DFT results

crystal  symmetry  method  remark  highest phonon wavenumber at q = 0 (without LO–TO splitting) [cm^-1]
Pb2HfTiO6  P4/mmm, no. 123  r²SCAN+rVV10  without LO-TO splitting  777